Simulation summary

formula & system & method & remark & result \\
\hline
amorphous InGaZnO4 & In atom (bonded to 5 O; to 6 O without the defect; 3.93 Å from the defect) at an O vacancy holding one H (charge -1; as H on metal; the missing O was bonded to 1 In, 1 Ga and 1 Zn; nearest metals In at 1.6 Å, Ga at 1.7 Å, Zn at 2.5 Å, Zn at 2.7 Å and Ga at 3.7 Å) & r2SCAN meta-GGA & not checked against measurements; a learned potential made the glass; metals trap two of the electrons, and in HSE06 such forms are almost never as stable as charge +1; without the cell's charged background, about 0.2 eV higher per unit of positive charge; with the core hole its sign may differ & In 1s BE shift (initial state only) vs. mean In BE of the defect-free film -0.09 eV; ΔE$_{B}$(In 1s, initial state) with respect to the same site in the defect-free cell -0.52 eV \\
non-crystalline In-Ga oxide of metal composition In:Ga = 1:2 & In atom (bonded to 5 O; 3.81 Å from the defect) at an O vacancy (charge +2; the missing O was bonded to 4 In; nearest metals In at 2.0 Å, In at 2.2 Å, In at 2.5 Å, Ga at 3.2 Å and In at 3.5 Å) & r2SCAN meta-GGA & not checked against measurements; a learned potential made the glass; includes a lasting rearrangement of the glass; without the cell's charged background, about 0.2 eV higher per unit of positive charge; with the core hole its sign may differ & In 1s BE shift (initial state only) vs. mean In BE of the defect-free film -0.04 eV; ΔE$_{B}$(In 1s, initial state) with respect to the same site in the defect-free cell -0.03 eV \\
In-Ga-Zn oxide (amorphous, 1:3:2 metal atomic ratio) & In atom (with a share of the trapped electrons; neighbours O at 2.15, 2.22, 2.23 and 2.36 Å; nearest metal Zn at 2.52 Å; 2.73 Å from the defect) at an O vacancy holding one H (charge -1; as H on metal; the missing O was bonded to 1 In, 1 Ga and 2 Zn; nearest metals Ga at 1.5 Å, Zn at 1.9 Å, Zn at 2.6 Å, In at 2.7 Å and Ga at 3.6 Å) & r2SCAN meta-GGA & not checked against measurements; a learned potential made the glass; it may ionize in a larger cell; metals trap two of the electrons, and in HSE06 such forms are almost never as stable as charge +1; without the cell's charged background, about 0.2 eV higher per unit of positive charge; with the core hole its sign may differ & In 1s BE shift (initial state only) vs. mean In BE of the defect-free film -0.25 eV; ΔE$_{B}$(In 1s, initial state) with respect to the same site in the defect-free cell -0.43 eV \\
amorphous In-Ga-Zn oxide (In:Ga:Zn = 4:1:1) & In atom (bonded to 5 O; 2.72 Å from the defect) at interstitial H (charge -1; as a hydroxyl; nearest metals In at 2.5 Å, Zn at 2.6 Å, In at 2.7 Å, In at 2.7 Å and In at 3.0 Å) & r2SCAN meta-GGA & not checked against measurements; a learned potential made the glass; it may ionize in a larger cell; metals trap two of the electrons, and in HSE06 such forms are almost never as stable as charge +1; without the cell's charged background, about 0.2 eV higher per unit of positive charge; with the core hole its sign may differ & In 1s BE shift (initial state only) vs. mean In BE of the defect-free film -0.07 eV; ΔE$_{B}$(In 1s, initial state) with respect to the same site in the defect-free cell 0.01 eV \\
In-Ga-Zn oxide (amorphous, 3:1:1 metal atomic ratio) & In atom (with a share of the trapped electrons; neighbours O at 2.16, 2.22, 2.25, 2.32 and 2.33 Å; nearest metal In at 2.88 Å; 1.8 Å from the defect) at an O vacancy (charge 0; the missing O was bonded to 3 In; nearest metals In at 1.7 Å, In at 1.8 Å, In at 2.2 Å, In at 3.2 Å and Ga at 3.6 Å) & r2SCAN meta-GGA & not checked against measurements; a learned potential made the glass; with the core hole its sign may differ & In 1s BE shift (initial state only) vs. mean In BE of the defect-free film 0.21 eV; ΔE$_{B}$(In 1s, initial state) with respect to the same site in the defect-free cell 0.64 eV \\
In-Ga-Zn oxide (amorphous, 2:1:1 metal atomic ratio) & In atom (bonded to 5 O; to 4 O without the defect; 3.37 Å from the defect) at an O vacancy (charge +2; the missing O was bonded to 3 In and 1 Zn; nearest metals In at 2.4 Å, Zn at 2.5 Å, In at 2.6 Å, In at 2.6 Å and In at 3.4 Å) & r2SCAN meta-GGA & not checked against measurements; a learned potential made the glass; without the cell's charged background, about 0.2 eV higher per unit of positive charge; with the core hole its sign may differ & In 1s BE shift (initial state only) vs. mean In BE of the defect-free film 0.07 eV; ΔE$_{B}$(In 1s, initial state) with respect to the same site in the defect-free cell 0.15 eV \\
In-Ga-Zn oxide (amorphous, 10:1:1 metal atomic ratio) & In atom (bonded to 5 O and 1 H; to 6 O without the defect; 2.01 Å from the defect) at an O vacancy holding one H (charge -1; as H on metal; the missing O was bonded to 3 In; nearest metals In at 2.1 Å, In at 2.2 Å, In at 2.4 Å, Ga at 2.9 Å and In at 3.5 Å) & r2SCAN meta-GGA & not checked against measurements; a learned potential made the glass; it may ionize in a larger cell; metals trap two of the electrons, and in HSE06 such forms are almost never as stable as charge +1; includes a lasting rearrangement of the glass; without the cell's charged background, about 0.2 eV higher per unit of positive charge; with the core hole its sign may differ & In 1s BE shift (initial state only) vs. mean In BE of the defect-free film 0.10 eV; ΔE$_{B}$(In 1s, initial state) with respect to the same site in the defect-free cell 0.53 eV \\
non-crystalline In-Ga oxide of metal composition In:Ga = 1:1 & In atom (bonded to 6 O; 2.71 Å from the defect) at interstitial H (charge -1; as a hydroxyl; nearest metals In at 2.6 Å, In at 2.7 Å, Ga at 2.8 Å, In at 2.8 Å and In at 3.0 Å) & r2SCAN meta-GGA & not checked against measurements; a learned potential made the glass; the structure isn't a minimum in HSE06; metals trap two of the electrons, and in HSE06 such forms are almost never as stable as charge +1; includes a lasting rearrangement of the glass; without the cell's charged background, about 0.2 eV higher per unit of positive charge; with the core hole its sign may differ & In 1s BE shift (initial state only) vs. mean In BE of the defect-free film -0.15 eV; ΔE$_{B}$(In 1s, initial state) with respect to the same site in the defect-free cell 0.35 eV \\
amorphous-phase In$_{2}$O$_{3}$ & In atom (bonded to 6 O; 3.82 Å from the defect) at interstitial H (charge +1; as a hydroxyl; nearest metals In at 2.5 Å, In at 2.6 Å, In at 2.9 Å, In at 3.1 Å and In at 3.3 Å) & r2SCAN meta-GGA & not checked against measurements; a learned potential made the glass; the structure isn't a minimum in HSE06; without the cell's charged background, about 0.2 eV higher per unit of positive charge; with the core hole its sign may differ & In 1s BE shift (initial state only) vs. mean In BE of the defect-free film -0.08 eV; ΔE$_{B}$(In 1s, initial state) with respect to the same site in the defect-free cell -0.08 eV \\
In-Ga-Zn oxide (amorphous, 1:1:2 metal atomic ratio) & In atom (bonded to 5 O; 2.13 Å from the defect) at an O vacancy (charge +2; the missing O was bonded to 2 In and 2 Zn; nearest metals Zn at 2.1 Å, In at 2.1 Å, In at 2.5 Å, Zn at 2.7 Å and Zn at 3.3 Å) & r2SCAN meta-GGA & not checked against measurements; a learned potential made the glass; without the cell's charged background, about 0.2 eV higher per unit of positive charge; with the core hole its sign may differ & In 1s BE shift (initial state only) vs. mean In BE of the defect-free film 0.64 eV; ΔE$_{B}$(In 1s, initial state) with respect to the same site in the defect-free cell 0.38 eV \\
In-Ga-Zn oxide (amorphous, 4:2:3 metal atomic ratio) & In atom (bonded to 6 O; 3.22 Å from the defect) at an O vacancy holding one H (charge +1; as H on metal; the missing O was bonded to 3 In; nearest metals In at 2.0 Å, In at 2.2 Å, In at 2.2 Å, Ga at 3.0 Å and Zn at 3.1 Å) & r2SCAN meta-GGA & not checked against measurements; a learned potential made the glass; without the cell's charged background, about 0.2 eV higher per unit of positive charge; with the core hole its sign may differ & In 1s BE shift (initial state only) vs. mean In BE of the defect-free film -0.11 eV; ΔE$_{B}$(In 1s, initial state) with respect to the same site in the defect-free cell 0.05 eV \\
non-crystalline In-Ga oxide of metal composition In:Ga = 3:1 & In atom (bonded to 6 O; 3.95 Å from the defect) at an O vacancy (charge +2; the missing O was bonded to 2 In and 1 Ga; nearest metals In at 2.1 Å, Ga at 2.4 Å, In at 2.8 Å, In at 3.1 Å and In at 3.5 Å) & r2SCAN meta-GGA & not checked against measurements; a learned potential made the glass; includes a lasting rearrangement of the glass; without the cell's charged background, about 0.2 eV higher per unit of positive charge; with the core hole its sign may differ & In 1s BE shift (initial state only) vs. mean In BE of the defect-free film -0.12 eV; ΔE$_{B}$(In 1s, initial state) with respect to the same site in the defect-free cell 0.05 eV \\
amorphous In-Ga-Zn oxide (In:Ga:Zn = 2:1:2) & In atom (neighbours O at 2.09, 2.11, 2.15, 2.17 and 2.18 Å; nearest metal Zn at 2.99 Å), defect-free, quenched sample 3 & r2SCAN meta-GGA & not checked against measurements; a learned potential made the glass & In 1s BE shift (initial state only) vs. mean In BE of the defect-free film 0.07 eV \\
In-Ga-Zn oxide (amorphous, 3:1:2 metal atomic ratio) & In atom (bonded to 6 O; 3.84 Å from the defect) at an O vacancy (charge +2; the missing O was bonded to 1 In, 1 Ga and 2 Zn; nearest metals Ga at 1.9 Å, In at 2.4 Å, Zn at 2.4 Å, Zn at 2.9 Å and Zn at 3.0 Å) & r2SCAN meta-GGA & not checked against measurements; a learned potential made the glass; includes a lasting rearrangement of the glass; without the cell's charged background, about 0.2 eV higher per unit of positive charge; with the core hole its sign may differ & In 1s BE shift (initial state only) vs. mean In BE of the defect-free film -0.23 eV; ΔE$_{B}$(In 1s, initial state) with respect to the same site in the defect-free cell -0.16 eV \\
non-crystalline In-Zn oxide of metal composition In:Zn = 5:1 & In atom (bonded to 6 O; 3.52 Å from the defect) at interstitial H (charge +1; as a hydroxyl; nearest metals In at 2.4 Å, Zn at 2.5 Å, In at 2.6 Å, Zn at 2.9 Å and In at 3.2 Å) & r2SCAN meta-GGA & not checked against measurements; a learned potential made the glass; without the cell's charged background, about 0.2 eV higher per unit of positive charge; with the core hole its sign may differ & In 1s BE shift (initial state only) vs. mean In BE of the defect-free film 0.29 eV; ΔE$_{B}$(In 1s, initial state) with respect to the same site in the defect-free cell 0.02 eV \\
non-crystalline In-Zn oxide of metal composition In:Zn = 1:3 & In atom (bonded to 6 O; 3.59 Å from the defect) at an O vacancy holding two H (charge +2; as one H on metal and a hydroxyl; the missing O was bonded to 1 In and 3 Zn; nearest metals Zn at 2.0 Å, Zn at 2.3 Å, Zn at 2.4 Å, In at 2.4 Å and Zn at 3.2 Å) & r2SCAN meta-GGA & not checked against measurements; a learned potential made the glass; without the cell's charged background, about 0.2 eV higher per unit of positive charge; with the core hole its sign may differ & In 1s BE shift (initial state only) vs. mean In BE of the defect-free film -0.13 eV; ΔE$_{B}$(In 1s, initial state) with respect to the same site in the defect-free cell 0.05 eV \\
In-Ga-Zn oxide (amorphous, 5:1:3 metal atomic ratio) & In atom (bonded to 6 O; 3.05 Å from the defect) at interstitial H (charge +1; as a hydroxyl; nearest metals Zn at 2.4 Å, In at 2.5 Å, In at 2.8 Å, In at 3.0 Å and In at 3.1 Å) & r2SCAN meta-GGA & not checked against measurements; a learned potential made the glass; without the cell's charged background, about 0.2 eV higher per unit of positive charge; with the core hole its sign may differ & In 1s BE shift (initial state only) vs. mean In BE of the defect-free film 0.03 eV; ΔE$_{B}$(In 1s, initial state) with respect to the same site in the defect-free cell 0.07 eV \\
non-crystalline In-Zn oxide of metal composition In:Zn = 1:2 & In atom (bonded to 4 O; to 5 O without the defect; 2.40 Å from the defect) at an O vacancy (charge +2; the missing O was bonded to 3 In and 2 Zn; nearest metals Zn at 2.2 Å, In at 2.4 Å, In at 2.4 Å, Zn at 2.4 Å and In at 2.6 Å) & r2SCAN meta-GGA & not checked against measurements; a learned potential made the glass; without the cell's charged background, about 0.2 eV higher per unit of positive charge; with the core hole its sign may differ & In 1s BE shift (initial state only) vs. mean In BE of the defect-free film 0.34 eV; ΔE$_{B}$(In 1s, initial state) with respect to the same site in the defect-free cell 0.36 eV \\
amorphous In-Ga-Zn oxide (In:Ga:Zn = 5:1:6) & In atom (with a share of the trapped electrons; neighbours O at 2.22, 2.27, 2.31 and 2.62 Å; nearest metal Zn at 2.91 Å; 2.6 Å from the defect) at an O vacancy holding one H (charge -1; as H on metal; the missing O was bonded to 4 In; nearest metals In at 1.7 Å, In at 2.2 Å, In at 2.3 Å, In at 2.6 Å and In at 3.7 Å) & r2SCAN meta-GGA & not checked against measurements; a learned potential made the glass; it may ionize in a larger cell; metals trap two of the electrons, and in HSE06 such forms are almost never as stable as charge +1; without the cell's charged background, about 0.2 eV higher per unit of positive charge; with the core hole its sign may differ & In 1s BE shift (initial state only) vs. mean In BE of the defect-free film 0.37 eV; ΔE$_{B}$(In 1s, initial state) with respect to the same site in the defect-free cell -0.08 eV \\